a-Al2O3 with an OH site density of 7.2 sites/nm², reaction O-H* + Ru(EtCp)(dmpd) → O-Ru(dmpd)* + EtCpH (Ru(EtCp)(dmpd) = (2,4-dimethylpentadienyl)(ethylcyclopentadienyl)ruthenium), 1.11 nm² cell; ωB97M-V//r²SCAN+rVV10 (remark: r2SCAN+rVV10 missed its lab check on barriers; crowded by its periodic images; one patch of a glass that a learned potential made; the slab has a lower form); activation energy from the adsorbed state 2.28 eV; transition-state energy relative to the separated reactants 0.94 eV
a rearranged form of hydroxylated hexagonal La2O3(0001), with OH, after replacing 0.8 OH per nm² by F, 1.20 nm² cell; r²SCAN+rVV10; mean QTAIM (Bader) atomic charge in the starting surface, surface La subsequently bonded to 1 added F 2.15 e; mean net atomic charge (Bader) after modification, surface La with 1 added F neighbors 2.16 e; mean La–O back-bond length before modification, for back bonds that stay intact, surface La bonded to 1 of the added F 2.533 Å; average length of the unbroken La–O back bonds after surface modification, for surface La atoms with 1 added F attached 2.528 Å
dissociation of adsorbed CHCHCHCHCHCH into adsorbed CHCHCHCHCHC and an adsorbed H atom on Al-terminated γ-TiAl(110); RPBE//rev-vdW-DF2; activation energy (Ea) relative to the adsorbed reactant state 0.60 eV
a-HfO2 with an OH site density of 6.7 sites/nm², reaction O-H* + HfCp2Me2 → O-Hf(C5H5)Me2* + CpH (HfCp2Me2 = bis(cyclopentadienyl)dimethylhafnium) at a full inhibitor layer of butanethiol (bound by BuSH + OH* → C4H9S* + H2O; 3.3 per nm²), 1.19 nm² cell; ωB97M-V//r²SCAN+rVV10 (remark: not checked against measurements; a surface atom is drawn up, over an unknown barrier; an unconfirmed saddle; one patch of a glass that a learned potential made); transition-state energy relative to the separated reactants 2.28 eV; activation energy from the adsorbed state 3.15 eV; shift of the transition-state energy by the inhibitor, inhibited less uninhibited surface, each at its best site 2.24 eV
aqueous cleavage of the Ge-O bond of Ge(GeH3)3-OGeH3 (a cluster model of germanium's native oxide) by water, 3 further explicit waters, in pure water, direct path with no adduct; ωB97M-V/C-PCM//B3LYP-D4 (remark: this method missed its lab check); ΔG of the reactant complex vs. separated reactants (25 °C) 26.5 kJ/mol; free-energy barrier from the separated reactants for forming one Ge–O bond and cleaving another Ge–O bond with 4 hydrogen transfers at 25 °C 107.0 kJ/mol; free energy of the product complex with respect to the isolated reactants at 25 °C 29.8 kJ/mol
otherwise H-covered Si(001)-2×1, reaction SiHCl3(g) → SiHCl2* + Cl* (dissociative adsorption) at the two atoms of one dimer (bare Si and bare Si), 2.36 nm² cell; transition-state theory on RPBE//r²SCAN+rVV10 (remark: r2SCAN+rVV10 missed its lab check on barriers); log₁₀ of the rate of crossing the barrier from the gas, per free site, in s⁻¹, at p = 1 Torr and T = 400 °C -2.6; log₁₀ of the rate of crossing the barrier from the gas, per free site, in s⁻¹, at p = 1 Torr and T = 600 °C -1.7; log₁₀ of the rate of crossing the barrier from the gas, per free site, in s⁻¹, at p = 1 Torr and T = 800 °C -1.1; log₁₀ of the rate of crossing the barrier from the gas, per free site, in s⁻¹, at p = 1 Torr and T = 1000 °C -0.6
the reaction NHN* → N2* + H* on Mo(321); harmonic transition-state theory on rev-vdW-DF2 (remark: this method missed its lab check on barriers); log₁₀ of the forward rate constant kf (s⁻¹) at 200 °C 7.8; log₁₀ of the forward rate constant kf (s⁻¹) at 300 °C 8.7; log₁₀ of the forward rate constant kf (s⁻¹) at 400 °C 9.4; log10 of the backward rate constant in site⁻¹ s⁻¹ at 300 °C and unit coverages -0.5
monoclinic HfO2, space group P21/c, doped with cobalt (3.12% of cation sites) and containing 1.56% compensating oxygen vacancies, stress-free, one quasi-random Hf31CoO63 cell; DFT (LDA) (remark: the gap is narrow, which makes responses unsure); ⟨ε^S⟩, static relative permittivity 17.3; minimum principal value of the static relative permittivity tensor at fixed strain 14.3; intermediate principal clamped static permittivity ε^S 18.1; highest principal component of the static clamped-strain permittivity 19.5